DFT results

Q: What does optPBE-vdW give for a neutral missing Zn atom in tetragonal In1 Pt9 Zn2 (space group P4/mmm) (24 atoms per supercell)?
A: The near-Fermi-level density of states (DOS, window half-width ≈ 0.4 eV) is 0.806 states/eV per atom.

Task: estimate the DFT (r2SCAN) result for Heusler Co2MnGa(110) surface (d_slab = 6.0 Å).
Answer: E_vac − EF 4.7 eV

Task: estimate the HISS result for a 2D form of monoclinic Mo2 Nb2 S3 Se5 (space group Cm) (2L) (remark: doubtful).
Answer: electron affinity 5.9 eV

Q: What does HSEsol give for Zr substituting for Ti in karrooite (MgTi2O5) (space group Cmcm) (1 in 12)?
A: The calculated width of the largest electronic gap close to EF is 4.539 eV and the calculated energy gap between occupied and unoccupied states is 4.539 eV.
Experiment gives undoped MgTi2O5 (Cmcm) a band gap of 3.6 eV (298 K).

Q: What does DFT-PBEsol give for a sheet of As3Se4?
A: The E_vac − EF is 4.5 eV.

Task: estimate the rMS-RPBEl result for a neutral Ba vacancy (site 4 of 4) in Ba7Sb4O (space group C2/m) (36-atom cell).
Answer: cell spin magnetic moment 2 μ_B and highest spin magnetic moment among all atomic sites 0.139 μ_B

Q: What does MS1 give for tetragonal O4 Os1 Rb2(101) surface (space group I-42m) (d_slab = 15.2 Å) (remark: doubtful: it includes the strain energy of another functional's geometry)?
A: The surface formation energy is 0.1 J/m².

Task: estimate the mTASK result for a neutral missing N atom (next to 3 Hf and 3 Sc) in monoclinic Hf2 In1 N5 Sc2 (space group C2/m) (30 atoms per supercell).
Answer: near-Fermi-level density of states (DOS, window half-width ≈ 0.4 eV) 0.242 states/eV per atom

Task: estimate the DFT-PBEsol result for trigonal Fe5 Si1 (space group P-3m1).
Answer: transverse acoustic velocity vT in polycrystalline form 3.536 km s⁻¹ and Debye temperature derived from elastic moduli 534.5 K

Task: estimate the MACE-MPA-0 (machine-learned potential) result for a neutral Au-on-Ge antisite defect in rhombohedral Al4 Au1 Ge2 Sr1 (space group R-3m) (32-atom host supercell, chemical potentials taken from the elemental phases).
Answer: formation energy -0.2 eV

Task: estimate the DFT (r2SCAN) result for monoclinic Cu4 S5 Se1 Si2 (space group Cm).
Answer: electron effective mass 0.52 m0

Q: What does DFT (r2SCAN) give for cubic Co2 Mg1 Zr1 (space group Fm-3m)?
A: The a-axis lattice constant is 6.125 angstrom, the density is 6.745 g/cm3, the nearest-neighbor distance averaged over all atoms is 2.652 angstrom and the closest atom–atom distance is 2.652 angstrom.

Task: estimate the DSH result for monoclinic In2 O4 Sr1 (space group P2_1/m).
Answer: strong-absorption onset (α = 10 μm⁻¹) 5.633 eV, reflectance at 589 nm 8.302 %, refractive index at 589 nm 1.810, extinction coefficient κ (λ = 589 nm) 0.000, refractive index at 193 nm 2.121 and extinction coefficient κ (λ = 193 nm) 0.324

Q: What does DFT (r2SCAN) give for orthorhombic Ge1 La1 Pt1 Si1 (space group Amm2)?
A: The formation enthalpy is -1.1 eV atom⁻¹.

Task: estimate the DFT (r2SCAN) result for a neutral C-on-Ge antisite defect (next to 2 C) in orthorhombic ordered Ge0.4Si0.6C (space group Imm2) (50 atoms per supercell).
Answer: avg. 1NN radial relaxation around the defect (+ outward, − inward) -0.134 angstrom and largest host-atom relaxation distance 0.176 angstrom

Q: What does DFT (r2SCAN) give for a neutral As-on-Sb antisite defect (site 3 of 4) in monoclinic As1 Ga4 In1 Sb4 (space group Cm) (30 atoms per supercell)?
A: The avg. 1NN radial relaxation around the defect (+ outward, − inward) is -0.138 angstrom and the largest host-atom relaxation distance is 0.145 angstrom.